Simulation summary

r²SCAN+rVV10 run on copper selenide Cu2Se in P4212 finished: shear modulus = 24 GPa, Young's modulus = 58 GPa
DFT-r2SCAN run on FeScAsTe in P3m1 finished: shear modulus = 24 GPa, Young's modulus = 65 GPa
r²SCAN+rVV10 run on ZnCO3·5H2O in P1 finished: shear modulus = 15 GPa, Young's modulus = 38 GPa
DFT-r2SCAN run on Ag3HSe2O8 in P1 finished: shear modulus = 10 GPa, Young's modulus = 26 GPa
DFT-r2SCAN run on CaF2 in P42/mnm finished: shear modulus = 23 GPa, Young's modulus = 63 GPa [expt.: CaF2 (Fm-3m): Young's modulus 111 GPa (polycrystal, coarse-grained); CaF2 (fluorite, Fm-3m): shear modulus 41.8 GPa (isotropic polycrystal average)]
DFT-r2SCAN run on Mn2Co2Si3PN8 in P-4 finished: shear modulus = 100 GPa, Young's modulus = 258 GPa
DFT-r2SCAN run on vanadium rhodium germanide VRhGe in Pnma finished: shear modulus = 78 GPa, Young's modulus = 204 GPa
DFT-r2SCAN run on intermetallic Mn2IrPt in P4/mmm finished: shear modulus = 107 GPa, Young's modulus = 271 GPa
r²SCAN+rVV10 run on wurtzite MgSe finished: shear modulus = 17 GPa, Young's modulus = 45 GPa
DFT-PBEsol run on tantalum chromium aluminum carbide TaCr2AlC2 in P63/mmc finished: shear modulus = 139 GPa, Young's modulus = 342 GPa
r²SCAN+rVV10 run on Sb2B3N3TeI in R32 finished: shear modulus = 29 GPa, Young's modulus = 73 GPa
DFT-r2SCAN run on cobalt beryllium oxide CoBe3O in P-4m2, spin-restricted finished: shear modulus = 109 GPa, Young's modulus = 270 GPa